Simulation summary

Cr3Mo2V (space group Cmmm, no. 65) | DFT (r2SCAN) | resistivity times mean free path along worst axis 11.7 ×10⁻¹⁶ Ω m² | spin polarisation of current -25 %
Sc3CuAu2Zn3 (space group P-62m) | DFT (r2SCAN) | resistivity times mean free path along worst axis 17.1 ×10⁻¹⁶ Ω m²
Ir3Ni2Y (space group P6/mmm, no. 191) | DFT (r2SCAN) | resistivity times mean free path along worst axis 11.1 ×10⁻¹⁶ Ω m²
Ta3Nb4Rh (space group P4/mmm) | DFT (r2SCAN) | resistivity times mean free path along worst axis 13.4 ×10⁻¹⁶ Ω m²
Al3Hf2Sc3 (space group Immm, no. 71) | DFT (r2SCAN) | resistivity times mean free path along worst axis 130 ×10⁻¹⁶ Ω m²
Y8Sn5Bi (space group I-4) | DFT (r2SCAN) | resistivity times mean free path along worst axis 55.8 ×10⁻¹⁶ Ω m² | spin polarisation of current 81 %
MoFeRh6 (space group P4/mmm) | DFT (r2SCAN) | resistivity times mean free path along worst axis 16.7 ×10⁻¹⁶ Ω m²
AlBaRh (space group Pnma, no. 62) | DFT (r2SCAN) | resistivity times mean free path along worst axis 23.3 ×10⁻¹⁶ Ω m²
CuSb3Ti5 (space group P63/mcm, no. 193) | DFT (r2SCAN) | resistivity times mean free path along worst axis 33.0 ×10⁻¹⁶ Ω m²
CoV12 (space group R-3m, no. 166) | DFT (r2SCAN) | resistivity times mean free path along worst axis 19.6 ×10⁻¹⁶ Ω m² | spin polarisation of current -3 %
BGe2Ru2Y (space group P4/mmm, no. 123) | DFT (r2SCAN) | resistivity times mean free path along worst axis 18.8 ×10⁻¹⁶ Ω m²
BRu2Sn2Sr (space group P4/mmm, no. 123) | DFT (r2SCAN) | resistivity times mean free path along worst axis 28.4 ×10⁻¹⁶ Ω m²
LaEuIr2B2N2 (space group P4mm) | DFT (r2SCAN) | resistivity times mean free path along worst axis 44.3 ×10⁻¹⁶ Ω m² | spin polarisation of current -40 %
AlCaPd3 (space group Cm, no. 8) | DFT (r2SCAN) | resistivity times mean free path along worst axis 26.7 ×10⁻¹⁶ Ω m²
AlRu2Sc2 (space group Immm, no. 71) | DFT (r2SCAN) | resistivity times mean free path along worst axis 16.7 ×10⁻¹⁶ Ω m²
Ca2MgPt4Sb3 (space group P-4m2, no. 115) | DFT (r2SCAN) | resistivity times mean free path along worst axis 17.2 ×10⁻¹⁶ Ω m²
Al8Au3Y3 (space group C2/m, no. 12) | DFT (r2SCAN) | resistivity times mean free path along worst axis 26.6 ×10⁻¹⁶ Ω m²
AlCu2Ni4 (space group P21/m, no. 11) | DFT (r2SCAN) | resistivity times mean free path along worst axis 15.3 ×10⁻¹⁶ Ω m²
La2Cu5Ga3 (space group Ibam) | DFT (r2SCAN) | resistivity times mean free path along worst axis 17.8 ×10⁻¹⁶ Ω m²
AgGa3Ge4Sr2 (space group P-4m2, no. 115) | DFT (r2SCAN) | resistivity times mean free path along worst axis 107 ×10⁻¹⁶ Ω m²
Gd2In (space group P63/mmc) | DFT (r2SCAN) | resistivity times mean free path along worst axis 25.1 ×10⁻¹⁶ Ω m² | spin polarisation of current 33 %
MnNi3 (space group Cmmm) | DFT (r2SCAN) | resistivity times mean free path along worst axis 8.30 ×10⁻¹⁶ Ω m² | spin polarisation of current 35 %
GaSrZn (space group C2/m, no. 12) | DFT (r2SCAN) | resistivity times mean free path along worst axis 33.9 ×10⁻¹⁶ Ω m²
SrCu2Zn2 (space group I4/mmm) | DFT (r2SCAN) | resistivity times mean free path along worst axis 15.9 ×10⁻¹⁶ Ω m²
Cr2Si6V (space group C222, no. 21) | DFT (r2SCAN) | resistivity times mean free path along worst axis 62.8 ×10⁻¹⁶ Ω m² | spin polarisation of current -93 %
EuPdPt (space group Imma, no. 74) | DFT (r2SCAN) | resistivity times mean free path along worst axis 20.4 ×10⁻¹⁶ Ω m² | spin polarisation of current 13 %
Pt5CdAs (space group P4/mmm) | DFT (r2SCAN) | resistivity times mean free path along worst axis 15.7 ×10⁻¹⁶ Ω m²
Sr3Ga2Sn3 (space group Cmcm) | DFT (r2SCAN) | resistivity times mean free path along worst axis 86.5 ×10⁻¹⁶ Ω m²
As3Ni4Rb (space group P4/mmm, no. 123) | DFT (r2SCAN) | resistivity times mean free path along worst axis 454 ×10⁻¹⁶ Ω m²
B2Ir3Zn (space group Pmma, no. 51) | DFT (r2SCAN) | resistivity times mean free path along worst axis 24.3 ×10⁻¹⁶ Ω m²
CrVW4 (space group P4/mmm, no. 123) | DFT (r2SCAN) | resistivity times mean free path along worst axis 10.0 ×10⁻¹⁶ Ω m²
Ba2La3Si7 (space group P-62m, no. 189) | DFT (r2SCAN) | resistivity times mean free path along worst axis 117 ×10⁻¹⁶ Ω m²